{"compound": "[Cd(C2H4NO2)(OH)(H2O)4] in water", "system": "octahedral, singlet, ligand bound by 1 amine N; ligand, in any protonation state: glycinate", "method": "ωB97M-V/SMD//B3LYP-D4 with no outer waters", "HOMO energy [eV]": -9.937, "LUMO energy (may be a diffuse state) [eV]": 0.519, "continuum solvation energy [kJ/mol]": -233.5, "dipole moment [D]": 15.87}
{"compound": "ruthenium monosilicide (RuSi)", "space_group": "Pm-3m", "system": "manganese diffusion via vacancies, Ru-site substitutional–vacancy pair, vacancy also on the Ru site", "method": "RPBE on r2SCAN geometries", "remark": "the same calculation in r2SCAN missed its lab check; an upper bound; sensitive to the numerical settings", "activation energy of diffusion at a fixed vacancy concentration [eV]": 3.76}
{"compound": "Si2H6 adsorbed on Si-terminated tetragonal WSi2(112) precovered with 8.0 Cl per nm²", "system": "1.24 nm² cell", "method": "RPBE//rev-vdW-DF2", "remark": "the same calculation in rev-vdW-DF2 missed its lab check on clean surfaces; the surface itself rearranges; the layer has a lower arrangement that the search missed; may include a further rebuilding of the surface", "adsorption energy (negative if bound) [eV]": 0.24, "change in adsorption energy from the clean surface (positive if weaker) [eV]": 0.04}
{"compound": "amorphous In-Ga oxide (In:Ga = 1:1)", "system": "In atom (bonded to 5 O; 3.94 Å from the defect) at an O vacancy holding one H (charge -1; as H on metal; the missing O was bonded to 1 In and 2 Ga; nearest metals Ga at 1.6 Å, Ga at 1.6 Å, In at 2.3 Å, In at 3.4 Å and Ga at 3.6 Å)", "method": "LAK on r2SCAN geometries", "remark": "such values missed their lab check, which had only other elements; a learned potential made the glass; metals trap two of the electrons, and in HSE06 such forms are almost never as stable as charge +1", "quadrupole coupling C_Q of ¹¹⁵In [MHz]": -307}
{"compound": "α-cristobalite SiO2(101) with 4.9 single silanols per nm²", "system": "reaction O-WCl4* + BEt3 → O-WEtCl3* + BEt2Cl (ligand swap with a co-reactant; following O-H* + WCl5 → O-WCl4* + HCl; the grafted W is bonded to one O and one OH of the surface), 1.63 nm² cell", "method": "rev-vdW-DF2//r2SCAN+rVV10", "remark": "not checked against measurements; the reference surface relaxed to a lower form", "adsorption energy before reaction (negative if bound) [eV]": -0.54, "reaction energy (from the separated reactants to the separated products) [eV]": 0.12, "reaction energy (from the separated reactants to the separated products, at the best site found) [eV]": 0.03, "reaction energy (from the separated reactants to the adsorbed products, before desorption) [eV]": -0.06, "desorption energy of the gaseous product [eV]": 0.19}
{"compound": "aluminum nitride (AlN)", "system": "zirconium substituting for aluminum next to boron substituting for aluminum (Zr_Al–B_Al), most stable geometry for each charge state", "method": "DD-r2SCAN", "remark": "not checked against measurements", "relaxation volume (charge +1, Fermi level at the valence band top) [Å³]": -1.8, "relaxation volume (charge +1, Fermi level at the conduction band bottom) [Å³]": 5.2, "slope of the formation energy with tensile biaxial strain in the (001) plane (charge +1, Fermi level at the valence band top) [meV/%]": 77, "slope of the formation energy with tensile strain under uniaxial stress along [100] (charge +1, Fermi level at the valence band top, minimum over orientations) [meV/%]": 14, "slope of the formation energy with tensile strain under uniaxial stress along [100] (charge +1, Fermi level at the valence band top, maximum over orientations) [meV/%]": 34}
{"compound": "zinc-blende InP", "space_group": "F-43m", "system": "Fe on In's site, in its lowest form at each charge", "method": "HSE06", "remark": "a doubtful electronic state", "transition level above the valence band top at a hydrostatic volume change of -1.5% (0/-1) [eV]": 0.599, "transition level above the valence band top at a hydrostatic volume change of +1.5% (0/-1) [eV]": 0.579, "transition level above the valence band top at -2% biaxial strain in the (001) plane (0/-1) [eV]": 0.512, "transition level above the valence band top at +2% biaxial strain in the (001) plane (0/-1) [eV]": 0.441, "transition level above the valence band top at -1% strain under uniaxial stress along [110] (0/-1) [eV]": 0.544, "transition level above the valence band top at +1% strain under uniaxial stress along [110] (0/-1) [eV]": 0.553}
{"compound": "clean (111) surface of platinum", "system": "As atom (bonded to 3 Pt of the surface) of reacted AsH3 (split into As (on Pt) and 3 × H (on Pt)), 0.94 nm⁻² coverage", "method": "RPBE ΔSCF on r2SCAN+rVV10 geometries", "remark": "its lab check passed, but had no case like this; its calibration, in a metal, may not carry over; other products may be lower", "core-level As 3d5/2 binding energy (from the Fermi level, calibrated to one measured line) [eV]": 41.09}
{"compound": "normal Al–O bond near the Al2O3/Si interface on the (001) face", "system": "1.8 Å into the amorphous Al2O3 from interface 1, the upper (001) face of Si against Al2O3, total charge 0, reaction: Al-O + H2O → Al-OH + H-O", "method": "r2SCAN + harmonic transition-state theory", "remark": "one path at one site in one model; an end point may not be fully relaxed; more than one step, with one saddle converged; only H's modes are counted, with one too many at the saddle; no tunnelling; not checked against measurements", "kinetic isotope effect on the reverse rate, hydrogen over deuterium (at 125 °C)": 1.0, "kinetic isotope effect on the reverse rate, hydrogen over deuterium (at 400 °C)": 1.0}
{"compound": "4-layer GaS stack with AbbA BccB AbbA BaaB stacking", "system": "stacking notation starts at the bottom, capitals mark anions", "method": "r2SCAN+rVV10", "remark": "not checked against measurements", "share of the conduction band minimum on layer 1 from the bottom [%]": 3, "share of the conduction band minimum on layer 2 from the bottom [%]": 30, "share of the conduction band minimum on layer 3 from the bottom [%]": 47, "share of the conduction band minimum on layer 4 from the bottom [%]": 20}
{"compound": "magnesium oxide (MgO)", "system": "titanium substituting for magnesium (Ti_Mg), M_tot = 0 μ_B at q = +2, M_tot = 1 μ_B at q = +1", "method": "DD-r2SCAN", "transition level above valence band (+2/+1) [eV]": 3.81, "transition level below conduction band (+2/+1) [eV]": 4.81}
{"compound": "Ti(CH3)Cl3* → TiCl3* + CH3* step on Al-terminated Al3Ti(110) already holding 7.1 CH3* per nm²", "system": "lateral cell area: 1.4 nm²", "method": "rev-vdW-DF2", "remark": "this method missed its lab check on clean surfaces' barriers; an adsorbed state may be short-lived; the layer has a lower arrangement that the search missed; the saddle has no imaginary mode on a rigid slab; the program warned about an electronic state; the search may have missed a lower arrangement of the layer; the layer is metastable; a lower path may have been missed", "activation barrier from the adsorbed reactant [eV]": 1.37}
{"compound": "germanium (Ge)", "space_group": "Fd-3m", "system": "Si substituting for Ge at an undissociated screw dislocation, Burgers vector 1/2⟨110⟩, line along ⟨110⟩, core structure: glide set, reconstructed with a double period, one defect per 16.1 Å of line", "method": "HSE06 on r2SCAN geometries", "remark": "the same calculation in r2SCAN missed its lab check in Si; only the best place tried, as it's hardly bound or is repelled; an electronic state is unsure", "binding energy to the dislocation (positive if they attract, charge 0) [eV]": 0.02}
{"compound": "Mo(PF3)6 adsorbed on the silicon-terminated (112) face of tetragonal MoSi2 already covered with 2.4 chlorine atoms per square nanometer", "system": "lateral cell area: 1.65 nm²", "method": "optB88-vdW//rev-vdW-DF2", "remark": "the same calculation in rev-vdW-DF2 missed its lab check on clean surfaces", "adsorption energy (negative if bound) [eV]": -0.89, "change in adsorption energy from the clean surface (positive if weaker) [eV]": -0.15}
{"compound": "GaF3(01-12) with one added GaF3 unit", "system": "reaction GaBr* + F* + HBr(g) → GaBr2* + HF(g) at the added Ga atom (originally bonded to 6 F), 2.01 nm² cell", "method": "RPBE//r2SCAN+rVV10", "remark": "not checked against measurements; a state may be metastable", "reaction energy of the ligand's uptake [eV]": -0.20}
{"compound": "gaseous SiF3(hmds)", "system": "name: (bis(trimethylsilyl)amino)trifluorosilane", "method": "ωB97M-V//ωB97X-D3(BJ)", "remark": "not checked against measurements; the ion is at best metastable; a dipole-bound anion wouldn't show in this basis", "adiabatic electron affinity [eV]": -0.80}